DFT results

isolated Ar⁰–Au⁰ atom pair, most stable electronic state found by scalar-relativistic r²SCAN → highest occupied orbital energy (1.3 Å apart) -3.75 eV, highest occupied orbital energy (1.4 Å apart) -3.84 eV, highest occupied orbital energy (1.5 Å apart) -3.96 eV, highest occupied orbital energy (1.6 Å apart) -4.11 eV, highest occupied orbital energy (1.8 Å apart) -4.49 eV, highest occupied orbital energy (2 Å apart) -4.89 eV
Pt adatom on a freestanding 2H-MoSe2 monolayer by rev-vdW-DF2 → most stable charge with Fermi level in mid gap 0.00 e
bare wurtzite ZnO(10-10), recoil ejection of O from the surface, one trajectory with 7.07 eV imparted along the outward normal to the topmost atom, O, held to the surface by 3 O-Zn bonds, 1.34 nm² surface cell at 0 K by r²SCAN molecular dynamics → kinetic energy of the O along the normal (at 82.11 fs) 0.40 eV
amorphous SiO2 with 4.1 OH per nm², carrying the product of O-H* + Ru(EtCp)(dmpd) → O-Ru(EtCp)* + Hdmpd, reaction Ru(EtCp)* + H2 → RuH* + EtCpH, 10 Pa gas pressure, 1.45 nm² cell by transition-state theory on ωB97M-V//r²SCAN+rVV10 (remark: not checked against measurements; a structure isn't fully relaxed; one patch of a glass that a learned potential made; the precursor's own reaction is doubtful; the product can fall back, so it assumes a further step that takes 1 s; the reference surface isn't in its lowest form; the reference surface relaxed to a lower form; the saddle may be that of another motion; the slab has a lower form; with estimated vibrations) → log10 of the net rate per site in s⁻¹, ignoring competing reactions (150 °C) -14.5, log10 of the net rate per site in s⁻¹, ignoring competing reactions (250 °C) -13.8, log10 of the net rate per site in s⁻¹, ignoring competing reactions (350 °C) -13.5, log10 of the net rate per site in s⁻¹, ignoring competing reactions (450 °C) -13.3
amorphous indium-gallium oxide (1:2 In:Ga), H atom (neighbours In at 1.84 Å (which has 5 O), Ga at 2.15 Å (4 O); nearest O at 2.59 and 2.72 Å) at interstitial H (charge -1; as H on metal; nearest metals In at 1.8 Å, Ga at 2.1 Å, Ga at 3.1 Å, Ga at 3.4 Å and Ga at 3.7 Å) by HSE06 on r²SCAN geometries (remark: such values missed their lab check, which had only other elements; a learned potential made the glass; usually not the lowest form at this charge) → quadrupole coupling C_Q of ²H 0.057 MHz, field-gradient asymmetry η 0.07
monoclinic ZrO2(-111), hydroxylated (4.5 bridging OH per nm²), bis(ethylcyclopentadienyl)ruthenium adsorbed on a full inhibitor layer of butanal (bound by butanal + H* → C4H9O*; 3.0 per nm²), less one molecule per cell,, surface cell area 1.33 nm² by r²SCAN+rVV10 (remark: not checked against measurements) → molecular adsorption energy (negative if bound) -1.14 eV
isolated N⁰–K⁰ atom pair, lowest state found, φ defined by V(r) = (Z_1Z_2e²/4πε_0r)φ(r) by scalar-relativistic r²SCAN (remark: not checked against measurements) → screening function (0.35 Å apart) 0.163, screening function (0.4 Å apart) 0.135, screening function (0.45 Å apart) 0.114, screening function (0.5 Å apart) 0.0971, screening function (0.6 Å apart) 0.0691, screening function (0.7 Å apart) 0.0462
Pd2Al3 (P-3m1, trigonal), V_Pd defect by r²SCAN + dilute-defect thermodynamics (remark: this method missed its lab check on diffusion in compounds) → effective (Arrhenius) formation energy at 300 °C (stoichiometric crystal) 1.07 eV, effective (Arrhenius) formation energy at 300 °C (0.2 at.% excess Al) 0.72 eV, effective (Arrhenius) formation energy at 300 °C (0.2 at.% excess Pd) 1.67 eV
Dy2O3 (Ia-3), interstitial Al by DFT (r2SCAN) (remark: the spin is unsure; a lower state may be missing) → unpaired electrons (charge +3) 0.0, unpaired electrons (charge +2) 1
isolated Sr⁰–Hf⁰ atom pair, ΔE = E_pair − ΣE_atom, lowest electronic state identified by scalar-relativistic MP2 (remark: not checked against measurements; lacks spin-orbit coupling, which matters here) → interaction energy (1.8 Å apart) 9.174 eV, interaction energy (2 Å apart) 4.604 eV, interaction energy (2.2 Å apart) 2.861 eV, interaction energy (2.4 Å apart) 1.417 eV, interaction energy (2.6 Å apart) 0.702 eV, interaction energy (2.8 Å apart) 0.479 eV
gas-phase dissociation Si(SiMe3)Cl3⁺ → Si(SiMe3)Cl2⁺ + Cl by ωB97M-V//ωB97X-D3(BJ) (remark: not checked against measurements) → dissociation energy at 0 K 2.41 eV
Ag_Ru at the Σ5 (310)[001] STGB of CsCl-type RuAl, solute at the Ru site with the most free volume, 1 atom per 0.84 nm² by DFT (r2SCAN) (remark: not checked against measurements) → segregation energy from a substitutional site in bulk RuAl (negative if bound) -0.02 eV
amorphous Al2O3 with 7.2 OH per nm², C atom (bonded to 3 H and C; one of 3 alike) of intact adsorbed AlEt3, coverage 0.90 per nm² by HSE06 ΔSCF on r²SCAN+rVV10 geometries (remark: its lab check passed, but had no case like this; one small patch, and a learned potential made the glass; the surface is metastable, as it has a lower form) → core-level C 1s binding energy (from the vacuum level of the adsorbate-free surface, calibrated to one measured line) 289.01 eV
the gas-phase dissociation AlMe2(NEt2)⁺ → AlMe(NEt2) + CH3⁺ by ωB97M-V//ωB97X-D3(BJ) (remark: not checked against measurements) → dissociation energy at 0 K 6.02 eV
CNH(a) → CN(a) + H(a) on HfN(100)-Hf/N by r²SCAN+rVV10//rev-vdW-DF2 (remark: not checked against measurements; the program warned about an electronic state) → reaction energy (each species adsorbed separately) -1.02 eV
gaseous Ga(hfac), name: (hexafluoroacetylacetonato)gallium by ωB97X-D3(BJ) → Hirshfeld charge on the Ga atom 0.31 e, Hirshfeld charge on the hexafluoroacetylacetonato ligand -0.31 e
α-AlF3(01-12), 5c site, reaction AlI2* + F* + SiI4(g) → AlI3* + SiFI3(g) at a top Al atom (originally bonded to 5 F), 1.92 nm² supercell by rev-vdW-DF2//r²SCAN+rVV10 (remark: not checked against measurements; a state may be metastable) → reaction energy of the ligand's uptake 0.88 eV
p(2×2) asymmetric-dimer reconstruction of clean Si(100), F atom (bonded to Si of the surface; one of 2 alike) of reacted F2 (split into 2 × F (on Si)), 0.85 nm⁻² coverage by HSE06 ΔSCF on r²SCAN+rVV10 geometries (remark: not checked against measurements; other products may be lower) → core-level F 1s binding-energy shift (relative to F bonded to F in gaseous F2) -6.44 eV
hydrogen-passivated Si0.5Ge0.5(100)-(2×1) surface with a single H on every dimer atom, reaction PH3 → PH2* + H* (opening one of the surface's Si-Ge bonds), surface cell area 1.22 nm² by r²SCAN+rVV10 (remark: this method missed its lab check on barriers; one random arrangement of the alloy) → activation barrier (from the adsorbed state) 1.61 eV, transition-state energy (relative to the separated reactants) 1.38 eV
F-43m SiGe containing 8.7×10²⁰ cm⁻³ of P_Ge defects (3.7% of Ge sites), ordered alloy, periodic dopants in charge state q = 0, undoped lattice parameters from r2SCAN, w/o SOC by TASK on r²SCAN geometries (remark: not checked against measurements) → number of free electrons per dopant 1
ethylenediamine-assisted hydrolysis of the Si–Si bond in the silicon cluster model Si(SiH3)F2-SiH3 in aqueous solution, 3 added explicit waters, c(etchant) = 1 mol/L, along the associative path by PBE0-D3(BJ)/SMD//B3LYP-D4 (remark: this method missed its lab check) → Gibbs energy barrier at 25 °C (largest rise from the reactants or any minimum reached first) 34.0 kJ/mol, log10 of the Eyring rate per bond in s⁻¹ (25 °C, 1 mol/L of etchant) 6.8
amorphous In-Ga-Zn-O (In:Ga:Zn = 5:1:3), Zn atom (bonded to 4 O; to 5 O without the defect; 3.61 Å from the defect) at interstitial H (charge -1; as H on metal; nearest metals Zn at 1.7 Å, In at 1.9 Å, In at 2.9 Å, Zn at 3.1 Å and In at 3.5 Å) by HSE06 on r²SCAN geometries (remark: such values missed their lab check; a learned potential made the glass; usually not the lowest form at this charge; includes a lasting rearrangement of the glass) → quadrupole coupling C_Q of ⁶⁷Zn 41.6 MHz
one Zr atom on free-standing pristine monolayer 1T-PtSe2, at the transition state for passing through by r²SCAN+rVV10 (remark: the spin state depends on the k-mesh) → Hirshfeld moment of Zr 0.86 μB, net spin moment 2 μB
gaseous LuBr, name: lutetium monobromide by PBE0-D3(BJ)//ωB97X-D3(BJ) (remark: not checked against measurements) → vertical ionization energy 6.96 eV, adiabatic ionization energy 6.91 eV